Computed values

With DFT-LDA, we obtain for Sc3Ru2Pt (P4/mmm) (remark: doubtful: it includes the strain energy of another functional's geometry) an E_f of -0.8 eV per atom. Calculations on Ag2AlGaO4 (P2/m) with GGA-PBEsol yield an E_f of -1.7 eV per atom.